{"compound": "Fm-3m TaC(100) on P63/mmc MoTe2(0001)", "method": "r2SCAN+rVV10", "remark": "this method failed a lab check: work of separation", "work of separation per unit area [J/m²]": 0.82}
{"compound": "Pm-3m ErMg(110) on P6/mmm AlB2(0001)", "method": "r2SCAN+rVV10", "work of separation per unit area [J/m²]": 4.08, "minimum interfacial distance [angstrom]": 2.38, "contact potential across the interface [eV]": -2.21}
{"compound": "AgInSe2(103) with a CuAlTe2(103) overlayer, coincidence cell 2", "method": "r2SCAN+rVV10", "work of separation per unit interface area [J/m²]": 1.33, "minimum distance across the interface [angstrom]": 2.41, "interface dipole energy [eV]": -0.23}
{"compound": "R-3m RbTbSe2(10-14) on Pnma SnSe(100)", "method": "r2SCAN+rVV10", "work of separation per unit area [J/m²]": 0.49, "minimum interfacial distance [angstrom]": 2.97, "interface dipole potential [eV]": -0.56}
{"compound": "PtAl(100) with an IrO2(110) overlayer", "method": "r2SCAN+rVV10", "work of separation per unit area [J/m²]": 2.24, "minimum interfacial distance [angstrom]": 1.82, "contact potential across the interface [eV]": 1.47}
{"compound": "I-42d CdSnP2(110) on Pm-3m KMgH3(110)", "method": "r2SCAN+rVV10", "work of separation per unit area [J/m²]": 1.02, "minimum interfacial distance [angstrom]": 1.74, "interface dipole potential [eV]": 1.60}
{"compound": "GaAs(110) with a Pd7Se2(001) overlayer", "method": "r2SCAN+rVV10", "remark": "this method failed a lab check: work of separation", "work of separation per unit area [J/m²]": 1.65}
{"compound": "Ag(111) on HfSi2(111) (C49 structure)", "method": "r2SCAN+rVV10", "interface separation energy [J/m²]": 1.92, "Wad (capped at 2γ_metal) [J/m²]": 1.92, "contact angle [degrees]": 56, "interfacial spacing d [angstrom]": 1.92}